Simulation summary

Formula; Space group; Method; Magnetic moment [μB per atom]
SrMn₂O₃; Cmmm; LDA+U; 1.48